Simulation summary

## SnGeSiSe6 (space group P2)
DFT-PBE results
atomic volume: 37.5 A^3/atom

## Ba3SrTe4 (space group Pm-3m), -2% uniaxial strain along [110]
DFT-PBEsol results
static εr: 13.1